Calculated properties

Within GGA-PBEsol, ZnMo2C (R-3m) is found to have a mean atomic volume of 13.0 Å³/atom.

Pt3PbSb2 (Cmcm) was studied in HSE, where its mean atomic volume equals 21.0 Å³/atom.